HSE06 hybrid DFT predicts that the (10-10) face of Hf3Co2Au3 (P-62m, No. 189) (film 6.0 angstroms in thickness) (remark: doubtful: it includes the strain energy of another functional's geometry) has a surface energy of 2.40 J/m².
optB86b-vdW predicts that Cd on the Mg site in MgHfNiZn (F-43m, No. 216) (1 of 8 replaced) (remark: doubtful: it includes the strain energy of another functional's geometry) has a substitution energy of 0.25 eV.